compound	symmetry	theory	remark	result
SiF4	C2/c	rVV10	doubtful	hole mass (harmonic mean over directions) 7.024 m_e
NiAg2Mn2O6	R3	PBEsol	-	formation energy -1.10 eV per atom